Calculated properties

crystal  space group  functional  result
NbMnLaSrO6  No. 7  r2SCAN+U and HSE06  C44 81.9 GPa; C55 73.8 GPa; C66 54.8 GPa; C15 1.4 GPa; C25 -4.0 GPa; C35 4.8 GPa
Rb2Bi2(SeO3)3F2  Cm  r²SCAN  C44 29.8 GPa; C55 17.7 GPa; C66 8.2 GPa; C15 -2.8 GPa; C25 1.1 GPa; C35 10.5 GPa
TiBa2OF6  No. 9  r²SCAN  C44 32.9 GPa; C55 30.8 GPa; C66 31.2 GPa; C15 -12.1 GPa; C25 3.2 GPa; C35 -7.7 GPa
Zn2HgTe3  No. 9  r2SCAN+rVV10 and r2SCAN  C46 -7.3 GPa
SnAg2SrSe4  No. 23  r2SCAN+rVV10 and r2SCAN  C11 92.2 GPa; C12 38.9 GPa; C13 30.9 GPa; C22 46.2 GPa; C23 28.3 GPa; C33 49.1 GPa
GaAuS2  No. 9  r²SCAN  C11 79.0 GPa; C12 23.1 GPa; C13 35.2 GPa; C22 36.3 GPa; C23 21.0 GPa; C33 40.6 GPa
C12H22CaO14  C2  r2SCAN+rVV10 and r2SCAN  C11 57.2 GPa; C12 7.6 GPa; C13 19.3 GPa; C22 58.3 GPa; C23 13.6 GPa; C33 44.1 GPa
AgCuIn2S4  I-4  r²SCAN  C11 80.9 GPa; C12 57.8 GPa; C13 59.4 GPa; C33 85.4 GPa; C44 28.2 GPa; C66 29.9 GPa
Y5Lu11O24  No. 5  r²SCAN  C44 81.6 GPa; C55 60.4 GPa; C66 79.7 GPa; C15 -0.2 GPa; C25 0.0 GPa; C35 0.0 GPa
CuAgY2O4  No. 187  r²SCAN  C11 185 GPa; C12 65.5 GPa; C13 85.7 GPa; C33 275 GPa; C44 11.1 GPa
ZnMgLa2Se5  No. 36  r²SCAN  C11 128 GPa; C12 41.2 GPa; C13 43.3 GPa; C22 103 GPa; C23 43.9 GPa; C33 101 GPa
Co2K3F7  No. 5  r2SCAN+U and HSE06  C44 26.6 GPa; C55 23.5 GPa; C66 21.4 GPa; C15 5.0 GPa; C25 0.4 GPa; C35 -7.2 GPa
Al2Rb2Si3O10  No. 43  r²SCAN  C44 20.2 GPa; C55 18.2 GPa; C66 40.1 GPa
orthorhombic As2O5  -  r²SCAN  C11 222 GPa; C12 78.6 GPa; C13 75.3 GPa; C22 87.7 GPa; C23 88.8 GPa; C33 150 GPa
C4H2N5O6Rb  No. 7  r2SCAN+rVV10 and r2SCAN  C46 1.4 GPa
CdCu2SiTe2S2  No. 5  r²SCAN  C44 36.4 GPa; C55 24.5 GPa; C66 37.6 GPa; C15 -12.3 GPa; C25 1.8 GPa; C35 7.9 GPa